Computed values

When HgMg4Se4Te (space group Imm2, No. 44) is calculated with r2SCAN, the minimum optical phonon frequency ω_min at the Γ point (imaginary modes negative) is 27.18 cm-1.
When zinc silicate phase II (under 9 GPa pressure) is calculated with PBEsol (remark: without LO-TO splitting), the highest optical phonon frequency at Γ is 953 cm-1.
We ran LDA on Sc3SeTe2 (space group Immm, No. 71) and found that its minimum optical phonon frequency ω_min at the Γ point (imaginary modes negative) is 55.20 cm-1.
We ran evGW@r²SCAN on CsK2Br3 (space group Immm) and found that its calculated minimum direct band gap is 7.827 eV.
We ran PET-OMat-S (machine-learned potential) on CoRh7 (space group Fm-3m, No. 225) (remark: not the ground state) and found that its minimum optical phonon frequency ω_min at the Γ point (imaginary modes negative) is 106.3 cm-1.
When PtSnTe3S (space group P3m1, No. 156) (-0.5% strain applied along the [11-20] axis) is calculated with rVV10, the minimum optical phonon frequency ω_min at the Γ point (imaginary modes negative) is 31.94 cm-1.
We ran PET-MAD-S 1.6 (machine-learned potential) on KTaN2 (space group I-42d, No. 122) and found that its single-crystal elastic constant C44 is 17.56 GPa, its isotropic Poisson ratio (VRH) is 0.320, its aggregate compressional wave velocity VP is 3.841 km/s, its polycrystalline transverse sound velocity is 1.975 km/s and its elastic Debye temperature θD is 249.1 K.
When La2ScAg (space group P4mm, No. 99) is calculated with HSE06, the E_form is -0.1 eV/atom.
We ran PBE0@PBE on CdZn2S3 (space group P3m1) (+2.4% biaxial strain in the (11-20) plane) and found that its calculated minimum direct band gap is 3.031 eV.
We ran r²SCAN0+SOC on SnGeS2 (space group Pm, No. 6) and found that its calculated E_gap is 1.1 eV.
We ran r2SCAN on AgF (space group P63/mmc) (-1.2% biaxial strain in the (0001) plane) and found that its length of lattice vector a is 3.117 Å, its unit-cell edge length c is 6.659 Å, its density ρ is 7.522 g/cm^3, its mean nearest-neighbour distance is 2.451 Å, its smallest first-neighbour distance of fluorine is 2.451 Å and its longest F–neighbour distance in the first coordination sphere is 2.451 Å. Experimentally, unstrained AgF (rock salt (B1), Fm-3m) has a density of 7.076 g/cm³.
We ran HSE12 on CaCdO2 (space group P4/mmm, No. 123) (remark: without LO-TO splitting) and found that its highest optical phonon frequency at Γ is 421 cm-1.